r2SCAN predicts that Ba3TaNbTiO9 (P3m1, trigonal) has a computed band gap of 0.00 eV. HSE06 gives the (001) surface of MgCu4P2 (P42/mnm) (9.3 Å film) a computed band gap of 0.00 eV. WC predicts that a (001) slab of Li9BiSb2 (lithium bismuth antimonide) (Immm, orthorhombic) (film thickness 6.9 Å) has a computed band gap of 0.51 eV. HSE06 predicts that Ti4V2PdAu (Pm) has a computed band gap of 0.00 eV. HSE06 predicts that the (001) surface of Au3Cu2 (C2/m) (13.4 Å film) has a computed band gap of 0.00 eV. HSE06 predicts that the (11-20) ζ-Ti4N3 surface (film thickness 5.9 Å) has a computed band gap of 0.00 eV. HSE06 predicts that the (100) Ga3Al2N2P3 surface (I-4m2, tetragonal) (film thickness 5.4 Å) (remark: doubtful: the cells may differ in a second way, such as a distortion that only some of them made, so their differences needn't come from the stated change) has a computed band gap of 0.32 eV. optB86b-vdW predicts that a (11-20)-oriented film of ZnAlPS (~13 Å thick, indexed on the ordered crystal's axes, outermost P replaced by N) has a computed band gap of 1.73 eV. GAM gives Mn3Au4 intermetallic (I4/mmm, tetragonal) (remark: not the ground state) a computed band gap of 0.00 eV. HSE12s gives the (010) Al5P4Sb surface (Cm, monoclinic) (film thickness 7.9 Å) a computed band gap of 1.81 eV. HSE06 predicts that Ta2RuNiSi2 (tantalum ruthenium nickel silicide) (R3m, rhombohedral) has a computed band gap of 1.27 eV. PBEsol+DMFT predicts that a (10-10)-oriented film of Hf2AlB6 (hafnium aluminum boride) (thickness ≈ 9 Å, indexed as {11-20} in the underlying hexagonal cell, Ti substituted for the outermost Hf) has a computed band gap of 0.00 eV.